PW6B95-D3(BJ)//ωB97X-D3(BJ) predicts that gaseous Ni(Me-amd)2 (Me-amd: N,N'-dimethylacetamidinate) has an energy of the triplet relative to the singlet of 24.0 kJ/mol.